Q: What does PET-MAD-S 1.6+D3(BJ) (machine-learned potential) give for LiYOS (P4/nmm, #129)?
A: The incompressibility is 73 GPa.

Task: estimate the HSE06 result for V5RuGe2 (P-4m2, #115).
Answer: cell volume per atom 13.0 Å³/atom

Q: What does r²SCAN+D3(BJ) give for MoVS2Se2 (P3m1, #156) (at a pressure of 2 GPa)?
A: The density of states N(E) averaged over approximately E_F ± 0.2 eV is 0.151 states/eV per atom, the spin polarization near the Fermi level is -63.85 % and the maximum local spin moment is 0.955 μ_B.

Q: What does LDA give for In4BiSb3 (I4mm, #107) (at a pressure of 2 GPa)?
A: The density of states N(E) averaged over approximately E_F ± 0.2 eV is 0.297 states/eV per atom.